DFT results

Within GGA-PBEsol, tetragonal Au2AgZn (space group P4/mmm) is found to have an elastic stiffness coefficient c13 of 140.8 GPa, an elastic stiffness coefficient c33 of 152.6 GPa, an elastic stiffness coefficient c44 of 59.91 GPa, a direction-averaged Drude plasma frequency of 8.551 eV, a ħω_p,ab of 8.837 eV and an unscreened plasma frequency along c of 7.947 eV. Within SevenNet-l3i5+D3(BJ) (machine-learned potential), tetragonal InBN2 (space group P-4m2) (+1.5% uniaxial strain along [001]) is found to have an elastic strain energy of 1.896 meV/atom and a tension-positive uniaxial stress of 4.054 GPa. Within HSE, rhombohedral Al3B2NAs4 (space group R3m) is found to have a mean atomic volume of 16.4 Å3/atom. Within HSE, tetragonal PtNiSi (space group P4/nmm) is found to have a ΔHf of -0.77 eV/atom. rock-salt TiC (space group Fm-3m) (+2% uniaxial strain along [111], other dimensions held) was studied in HISS, where its density of states within about 0.2 eV of the Fermi energy equals 0.084 states/eV per atom, its elastic strain energy equals 7.048 meV/atom and its tension-positive uniaxial stress equals 11.45 GPa. Within r²SCAN, trigonal Pb5SnS4Se2 (space group P-3m1) (-1.2% biaxial strain in the (11-20) plane) is found to have a frequency of the lowest Γ-point optical mode (negative values denote imaginary frequencies) of -53.17 cm-1. tetragonal Ni5PdCu2 (space group I4/mmm) was studied in PET-OMat-S (machine-learned potential) (remark: without LO-TO splitting), where its highest optical phonon frequency at Γ equals 299 cm-1. orthorhombic TaWMo4 (space group Cmmm) (-3% biaxial strain in the (010) plane) was studied in r²SCAN, where its frequency of the lowest Γ-point optical mode (negative values denote imaginary frequencies) equals 143.3 cm-1. BaAu2GaGe (space group I-4m2) (-0.75% biaxial strain in the (110) plane) was studied in HSE (remark: without LO-TO splitting), where its highest optical phonon frequency at Γ equals 168 cm-1. Within HLE17, rhombohedral PtN2O2 (space group R-3m) (at 3 GPa) is found to have a calculated lowest direct bandgap of 2.540 eV. Within HSE, orthorhombic ordered Hg0.5Zn0.5S (space group Pmn2_1) is found to have a lattice parameter a of 3.987 Å, a b lattice parameter of 8.038 Å, a lattice parameter c of 5.672 Å, a density ρ of 6.031 g cm⁻³ and a mean nearest-neighbour (NN) spacing of 2.397 Å. cubic NaK2P (space group Fm-3m) was studied in HSE, where its calculated lowest direct bandgap equals 0.966 eV.